First-principles data

Compound	Space group	Functional	Reflectance (589 nm) [%]	Refractive index at 589 nm	k (589 nm)	Refractive index at 193 nm	k (193 nm)
tetragonal CoTi3Cu4	P4mm	EV93	59.55	2.747	3.623	1.102	1.915